DFT results

crystal, system, theory, remark, result
wurtzite ZnO, "N-on-O substitution next to a vacant Zn site, charge -2, spin 1/2, about Cs symmetry", PBEsol on HSE06 geometries, -, combined contribution of all nitrogen atoms to the net spin magnetisation 0.82 electrons; combined contribution of all oxygen atoms to the net spin magnetisation 0.10 electrons; combined contribution of all zinc atoms to the net spin magnetisation 0.08 electrons
neutral Rb atom interacting with a neutral Cd atom in vacuum, "lowest electronic state found, relative to the separate atoms", scalar-relativistic CCSD(T), not checked against measurements, interatomic potential at 0.4 Å 5104.0 eV; interatomic potential at 0.45 Å 3590.3 eV; interatomic potential at 0.5 Å 2600.3 eV; interatomic potential at 0.6 Å 1481.7 eV; interatomic potential at 0.7 Å 897.4 eV; interatomic potential at 0.8 Å 548.5 eV